Simulation summary

compound; system; method; remark; Bader charge of the reacting O atom at the transition state [e]; Bader charge of the reacting H atom at the transition state [e]; Bader charge of the reacting Ru atom at the transition state [e]; Bader charge of the reacting C atom at the transition state [e]
SiOCH, modeled as methylated amorphous SiO2 with 2.8 Si-CH3 and 1.4 OH per nm²; "reaction O-H* + Ru(chd)(CO)3 → O-Ru(CO)3(chd·H)* (Ru(chd)(CO)3 = tricarbonyl(1,3-cyclohexadiene)ruthenium) at a full inhibitor layer of acetic acid (bound by AcOH + OH* → C2H3O2* + H2O; 0.7 per nm²), 1.45 nm² supercell"; r2SCAN+rVV10; "an unconfirmed saddle; one patch of a glass that a learned potential made; the slab may have a lower form"; -1.56; 0.24; 0.93; -0.20